Compound, System, Functional, Remark, Longitudinal surface stress along the 5.04 Å edge of the surface cell (negative if compressive) [N/m], Surface stress in the in-plane direction orthogonal to the 5.04 Å edge of the surface cell (positive values tensile) [N/m]
"slab model of the tetragonal HfO2 (110) surface (P42/nmc, free-standing, 12 cation layers)", "indices based on a 3.6 × 3.6 × 5.2 Å unit cell, bare surfaces", r2SCAN+rVV10, not checked against measurements; it may have no barrier to the lower form; only metastable, 1.80, 6.11